DFT results

Compound, Case, Theory, Remark, Initial-state In 1s core-level binding energy shift relative to the In average in the defect-free film [eV], Initial-state In 1s core-level binding energy shift relative to the same atom in the defect-free structure [eV]
a-InGaZnO4 at a low density of 5.24 g/cm³, "In atom (bonded to 4 O; to 5 O without the defect; 1.73 Å from the defect) at an O vacancy holding one H (charge -1; as H on metal; the missing O was bonded to 1 In and 2 Zn; nearest metals In at 1.7 Å, Zn at 1.8 Å, Zn at 1.9 Å, Zn at 2.5 Å and Zn at 3.2 Å)", r2SCAN meta-GGA, "not checked against measurements; a learned potential made the glass; metals trap two of the electrons, and in HSE06 such forms are almost never as stable as charge +1; without the cell's charged background, about 0.2 eV higher per unit of positive charge; with the core hole its sign may differ", -0.15, 0.20